crystal, system, functional, remark, lower limit of log10 of the uptake rate on TiN(100) over that on Si3N4 at 150 °C, lower limit of log10 of the uptake rate on TiN(100) over that on Si3N4 at 250 °C, upper limit of the base-10 logarithm of the uptake rate on TiN(100) relative to Si3N4 at 150 °C, upper limit of the base-10 logarithm of the uptake rate on TiN(100) relative to Si3N4 at 250 °C
bare TiN(100) versus amorphous Si3N4 with 4.3 NH2 and 4.3 NH per nm², "initial uptake of tricarbonyl(trimethylenemethane)ruthenium after the inhibitor 3-hexyne (100 Pa; a layer with a one-molecule gap in each cell wherever it stays), precursor at 10 Pa", transition-state theory on rev-vdW-DF2//r2SCAN+rVV10 (no better than guessing on published processes), "this method missed its lab check on sticking probabilities; first steps on ideal surfaces, not a film's selectivity; one patch of a glass that a learned potential made; the limits are for a further step that takes 1 s or no time; the slab has a lower form; this approach missed its lab check on selectivity", 3.8, 0.6, 13.7, 12.0